Simulation summary

r2SCAN gives Ni2GeSi [P21] a formation enthalpy of -0.20 eV atom⁻¹.
r2SCAN predicts that cubic Mg2CoO4 [Fd-3m, no. 227] has a highest spin moment of any atom of 3.181 μ_B.
PBE gives the (100) facet of monoclinic Rh3Ni2 [C2/m, no. 12] (3.8 Å film) an E_surf of 2.13 J m⁻².
r2SCAN predicts that the (100) facet of tetragonal Si4C [I-4m2, no. 119] (7.0 Å film) has a D(E) averaged from about 0.2 eV below to about 0.2 eV above EF of 0.160 states/eV per atom.
PBEsol predicts that monoclinic Mg2CdZnS2O2 [Pm, no. 6] has a formation enthalpy of -1.46 eV atom⁻¹.
r2SCAN predicts that Se substituting for Cl in K2O6BrCl [R3m] (1 in 4) has an energy of substitution of -1.68 eV.
PBE+D3 gives MgZn5O6 [Cm] a volume per atom of 12.3 Å3/atom.
r²SCAN+SOC gives the (100) surface of LaAgAl3 [I4mm] (13.1 Å film) (remark: doubtful) a D(E) averaged from about 0.2 eV below to about 0.2 eV above EF of 0.407 states/eV per atom.